Task: estimate the r2SCAN meta-GGA result for NpNi2Ge2 (space group I4/mmm, no. 139).
Answer: volume 16.1 Å³/atom